Calculated properties

HSE06 run on Pca2₁ HfO2 with 3.12% C on the cation sites, fully relaxed Hf31CO64 supercell, one special quasi-random structure (remark: not checked against measurements) finished: Hill-averaged bulk modulus = 209 GPa, isotropic aggregate shear modulus, (G_V + G_R)/2 = 109 GPa
LDA run on polar orthorhombic (Pca21) Hf0.5Zr0.5O2 with Sc on 12.5% of the cation sites and compensating vacancies on 3.12% of the O sites, stress-free, one quasi-random Hf14Zr14Sc4O62 cell (remark: not checked against measurements; the polar phase is strongly distorted) finished: Hill-averaged bulk modulus = 224 GPa, isotropic aggregate shear modulus, (G_V + G_R)/2 = 90 GPa